Simulation summary

With DFT (LDA), we obtain for the (010) surface of CoPtSi2 (Pmc21) (5.9 Å film) a work function Φ of 4.87 eV. Calculations on V substituting for Ta in Ta (Im-3m) (1 in 32) with DFT-PBE yield an a-axis length of 3.309 Å, an average nearest-neighbor distance at the 8-coordinate dopant site of 2.817 Å and a relative change in volume per atom of -0.748 %.